Calculated properties

crystal & symmetry & system & functional & result \\
\hline
Li2Au3 & P4/m & - & DFT (LDA) & shear modulus G 39 GPa; modulus of elasticity 105 GPa \\
ordered Hg0.2Cd0.8S & R3m & - & HSE06+D3 & ΔHf -0.64 eV/atom \\
Hf3Pb2N2 & R-3m & - & DFT-r2SCAN & crystallographic density Dx 12.54 g/cm³; cohesion energy 5.95 eV/atom; DOS(EF) 0.441 per eV per atom \\
Bi6Zn2Te4Se2S5 & P3m1 & - & r²SCAN+rVV10 & shear modulus G 19 GPa; modulus of elasticity 48 GPa \\
LiRhCdSn & F-43m & - & DFT-r2SCAN & total magnetic moment per atom 0.00 Bohr magnetons per atom \\
Ti5AlBi & I4/mmm & - & DFT-r2SCAN & maximum on-site magnetic moment 0.95 Bohr magnetons; saturation magnetisation μ_0M_s 0.00 T; absolute value of the spin polarization at EF 0.00 % \\
LiLaC & P4/mmm & - & r²SCAN+rVV10 & maximum on-site magnetic moment 0.22 Bohr magnetons; saturation magnetisation μ_0M_s 0.13 T; absolute value of the spin polarization at EF 39 %; energy advantage of parallel spin alignment over the best alternative arrangement 5 meV per magnetic atom \\
LuAg4Sc3S8 & P3m1 & (01-11) surface & DFT-r2SCAN & surface energy γ 0.50 J m-2 \\
Na5TlC12(BH4)2 & P-3m1 & - & DFT-r2SCAN & ΔHf -0.16 eV/atom \\
Cs2SnO3 & Cmcm & (111) surface & DFT-r2SCAN & surface energy γ 0.44 J m-2 \\
Cu2CdSiO4 & I-42m & - & DFT-r2SCAN & V/N 12.0 Å^3/atom \\
Cd2Sn2SbAs3 & C2 & - & DFT-HSE06 & calculated smallest direct band-gap energy Eg,dir 0.18 eV \\